We ran vdW-DF-cx on MoCo4Al3 in P4/mmm (remark: doubtful: it includes the strain energy of another functional's geometry) and found that its E$_{f}$ is -0.40 eV/atom.